Crystal; Functional; Remark; Reaction barrier referenced to the separately adsorbed reactants [eV]
NH3* + F* → NH2* + HF* on Rh(100); r2SCAN+rVV10//rev-vdW-DF2; "the same calculation in rev-vdW-DF2 missed its lab check; a lower minimum lies just before the saddle"; 0.69